Q: What does vdW-DF2 give for the (001) surface of Cs2VF4 (space group I4/mmm) (14.6 Å film) (remark: not the ground state)?
A: The computed band gap Eg is 0.00 eV.